First-principles data

Formula; Space group; System; Theory; Remark; Result
Ta6Nb; R-3, No. 148; -; MACE-MPA-0 (machine-learned potential); -; "Hill-averaged shear modulus G_H 31.11 GPa; polycrystalline Young's modulus (Hill) 88.63 GPa; stiffness matrix element C11 234.7 GPa; stiffness matrix element C12 172.4 GPa; stiffness matrix element C13 177.1 GPa; stiffness matrix element C33 239.5 GPa"
SrGeAs2O8; C2/m, No. 12; -; r2SCAN; without LO-TO splitting; highest phonon wavenumber at q = 0 (without LO–TO splitting) 939 cm⁻¹
MgBeZn2Se4; R3m, No. 160; -; LAK; doubtful: it includes the strain energy of another functional's geometry; heat of formation -0.97 eV per atom
Ga2SiS; I-42d, No. 122; -; PBEsol; doubtful; hole eff. mass (directional harmonic avg.) 0.414 m_0
ScIrCoGa; F-43m, No. 216; -; WC; -; "DOS within ~0.2 eV of E_F 0.267 states/eV per atom; Fermi velocity averaged over the Fermi surface 3.145 10⁵ m/s"
Ca2Rh3Sb; R-3m, No. 166; -; r2SCAN+D3(BJ); -; volume per atom 18.7 Å³/atom
Sr3ZnMg3Si2; P-62m, No. 189; -; TM; -; volume per atom 25.3 Å³/atom
HgZnSeS; Cc; +2.4% uniaxial strain along [010], other dimensions held; r2SCAN; without LO-TO splitting; highest phonon wavenumber at q = 0 (without LO–TO splitting) 293 cm⁻¹
KInAg2F4; Pm; -; r2SCAN; without LO-TO splitting; highest phonon wavenumber at q = 0 (without LO–TO splitting) 362 cm⁻¹
Cd3Zn2S4Se; R3m; -0.5% uniaxial strain along [11-20]; PBE0+SOC; -; "calculated minimum direct band gap 2.251 eV; strain-induced change in total energy 0.116 meV per atom; σ (uniaxial, tension positive) -0.306 GPa"
SrHfSe3; P-1; -; r2SCAN; -; m_e* 0.42 m_0
ScTaP2; R-3m, No. 166; at the lattice parameters of ScZrP2; WC; -; "DOS within ~0.2 eV of E_F 0.417 states/eV per atom; Fermi velocity averaged over the Fermi surface 4.776 10⁵ m/s"